{"compound": "(101) face of alpha-cristobalite SiO2 with 2.4 O-bound trimethylsilyl groups and 2.4 OH groups per square nanometre", "system": "C atom (in a molecule with no bond to the surface; bonded to H, 2 C and Zr; one of 5 alike) of intact adsorbed ZrCp(NMe2)3, coverage 0.61 per nm²", "method": "r2SCAN on r2SCAN+rVV10 geometries", "remark": "one of several forms of this termination", "Bader charge of C (ground state) [e]": -0.10, "Bader charge of C (with the core hole, counting its charge) [e]": -1.27, "adsorbate's gain of Bader electrons with the core hole (which overstates the charge transfer)": 0.04, "range of the initial-state C 1s shifts over the like atoms (highest less lowest) [eV]": 0.08}